Calculated properties

Calculations on UHgTl₂Br₆ [P1, #1] with r2SCAN+U yield a modulus of the U atomic spin moment with SO coupling of 1.84 Bohr magnetons and a total spin magnetization with SOC of 1.90 μB per formula unit.
Calculations on Rb2PdF6 [Fm-3m] with r²SCAN yield a Rb 4p orbital occupancy per atom of 6.0, a centroid of the occupied Rb 4p PDOS (E_VBM = 0) of -7.33 eV, a Pd 4d orbital occupancy per atom of 7.6, a centroid of the occupied Pd 4d PDOS (E_VBM = 0) of -3.14 eV, a F 2p orbital occupancy per atom of 5.6 and a centroid of the occupied F 2p PDOS (E_VBM = 0) of -2.29 eV.